Crystal & Symmetry & System & Functional & Remark & Workfunction [eV] \\
\hline
FeAs4 & C2/m & (001) surface, 18.6 Å film & rev-vdW-DF2 & - & 4.95 \\
YMg₂As₂ & - & thin (11-20)-oriented layer, about 11 Å thick (on the ordered crystal's own axes), with In for the outermost Mg & BLYP & - & 3.21 \\
LaAg3Sb2 & P-3m1 & (10-10) surface, 16.0 Å film & GGA-PBEsol & - & 4.23 \\
rhombohedral antimony phosphide & R3m & freestanding sheet, 5 layers & rVV10 & doubtful & 3.96 \\
trigonal VNb₂TaN₄ & P3m1 & (11-20) surface, 4.3 Å film & r²SCAN & - & 3.85 \\
orthorhombic AlRu₆Ti₅ & Immm & (001) surface, 12.9 Å film & GGA-PBEsol & - & 4.63 \\
tetragonal AlZnZr₂ & I4/mmm & (100) surface, 10.7 Å film & PBEsol+SOC & - & 3.83 \\
monoclinic Ni₃Si₄ & C2/m & (001) surface, 9.0 Å film & DFT-LDA & - & 4.63 \\
GaIn₇Se₈ & - & neutral Ga-on-Se antisite defect (site 3 of 4) in a sheet, 32-atom cell & r²SCAN & doubtful & 5.36 \\
monoclinic Ni₂Pt₂CoMn & P2/m & (001) surface, 12.7 Å film & HISS & - & 4.57 \\
trigonal Al₃CoRhRu & P3m1 & (11-20) surface, 8.3 Å film & HSE & - & 4.72 \\
Ag3Cu7 & P4/mmm & (101) surface, 11.2 Å film & optPBE-vdW & - & 4.53 \\
Sc₆SiSe₅ & - & thin (010)-oriented layer, about 12 Å thick ({110} on the underlying cubic axes), with Al for the outermost Sc & DFT-LDA & - & 4.69 \\
rhombohedral AgPd₂RhSc₄ & R-3m & (10-10) surface, 6.7 Å film & HISS & - & 3.29 \\
RhSr₆Sb₂ & - & thin (10-10)-oriented layer, about 8 Å thick (on the ordered crystal's own axes), with Ca for the outermost Sr & r²SCAN & - & 2.78 \\
TiW & Cmme & (110) surface, 7.7 Å film & r²SCAN & - & 3.87 \\
cubic AgS₂ & Pa-3 & (001) surface, 15.3 Å film & HSE & doubtful & 5.51 \\
Ti2CrRh & P4/mmm & (110) surface, 10.6 Å film & DFT-LDA & doubtful & 4.69 \\
Sr4Ag & I4/m & (001) surface, 6.0 Å film & r²SCAN & - & 2.77 \\
tetragonal Cr₅V₄ & I4/mmm & (110) surface, 18.3 Å film & r2SCAN+rVV10 & - & 5.00 \\
Ta5NbMo6 & Immm & (001) surface, 6.8 Å film & DFT-LDA & - & 4.54 \\
monoclinic PdPtBa₂ & P2₁/m & (010) surface, 6.9 Å film & SG4 & - & 2.51 \\
L21 AlCo₂Zr & - & (110) surface, 10.6 Å film & GGA-PBEsol & - & 4.16 \\
tetragonal GaCoMn & I4mm & (110) surface, 8.3 Å film & HSEsol & doubtful: the run may have ended in a false, metastable or unconverged electronic or spin state & 4.83 \\
Ga₂Ru₂La₂C & - & thin (100)-oriented layer, about 13 Å thick (on the ordered crystal's own axes), with In for the outermost Ga & GGA-PBEsol & - & 3.81 \\
orthorhombic MoTaSi & Ima2 & (010) surface, 6.0 Å film & r²SCAN & - & 3.99 \\
BaRuP & P4/nmm & (101) surface, 14.9 Å film & optB88-vdW & - & 3.33 \\
MgCu2Zn4 & R-3m & (0001) surface, 12.4 Å film & DFT-LDA & - & 4.18 \\
monoclinic CoHf₂Si₂ & C2/m & (010) surface, 5.8 Å film & r²SCAN & - & 4.27 \\
tetragonal Pt₂MnZr & I4/mmm & (100) surface, 10.0 Å film & GGA-PBEsol & - & 4.28 \\
hexagonal Au₂U & P6/mmm & (10-10) surface, 12.4 Å film & r²SCAN & not the ground state & 4.56 \\
cubic CrNb₃ & Fm-3m & (110) surface, 4.5 Å film & HISS & - & 4.37 \\